Calculated properties

crystal	symmetry	functional	real part of the dielectric function at 633 nm	imaginary permittivity ε″ at 633 nm
Pd2AgZn2	P4/mbm	DFT (r2SCAN)	-6.0	10